1. CaSnO₃ (No. 15): r2SCAN Sn 5s electron count per atom (filled states) 0.6, occupied Sn 5s band centre relative to the VBM -6.36 eV, Sn 5p electron count per atom (filled states) 0.9, occupied Sn 5p band centre relative to the VBM -3.52 eV, O 2p electron count per atom (filled states) 5.2, occupied O 2p band centre relative to the VBM -1.65 eV
2. Sc₂Ta₃C₄ (No. 12): r2SCAN Sc 3d electron count per atom (filled states) 1.8, EF-referenced center of mass of the occupied Sc 3d partial DOS -2.62 eV, Ta 5d electron count per atom (filled states) 3.7, C 2p electron count per atom (filled states) 3.4, EF-referenced center of mass of the occupied C 2p partial DOS -3.97 eV